Simulation summary

| Compound | Symmetry | Case | Method | Result |
|---|---|---|---|---|
| Ga₂SrTe₄ | I422 | conduction electrons | HSE06 + SOC | Seebeck coefficient at 900 K and a carrier concentration of 1e+18 cm⁻³ -387 uV/K; Seebeck coefficient at 900 K and a carrier concentration of 1e+19 cm⁻³ -249 uV/K; Seebeck coefficient at 900 K and a carrier concentration of 1e+20 cm⁻³ -93 uV/K |
| PaCl₅ (protactinium pentachloride) | C2/c | hole transport | r2SCAN + SOC | Seebeck coefficient at 900 K and a carrier concentration of 1e+18 cm⁻³ 803 uV/K; Seebeck coefficient at 900 K and a carrier concentration of 1e+19 cm⁻³ 604 uV/K; Seebeck coefficient at 900 K and a carrier concentration of 1e+20 cm⁻³ 407 uV/K; Seebeck coefficient at 900 K and a carrier concentration of 1e+21 cm⁻³ 215 uV/K |
| SrBi₂Ta₂O₉ (strontium bismuth tantalate) | Cmc2₁ | conduction electrons | HSE06 + SOC | Seebeck coefficient at 900 K and a carrier concentration of 1e+18 cm⁻³ -679 uV/K; Seebeck coefficient at 900 K and a carrier concentration of 1e+19 cm⁻³ -481 uV/K; Seebeck coefficient at 900 K and a carrier concentration of 1e+20 cm⁻³ -287 uV/K; Seebeck coefficient at 900 K and a carrier concentration of 1e+21 cm⁻³ -118 uV/K |
| ZrHf₇O₁₆ | I4̄m2 | hole transport | r2SCAN + SOC | Seebeck coefficient at 900 K and a carrier concentration of 1e+18 cm⁻³ 901 uV/K; Seebeck coefficient at 900 K and a carrier concentration of 1e+19 cm⁻³ 703 uV/K; Seebeck coefficient at 900 K and a carrier concentration of 1e+20 cm⁻³ 505 uV/K; Seebeck coefficient at 900 K and a carrier concentration of 1e+21 cm⁻³ 307 uV/K |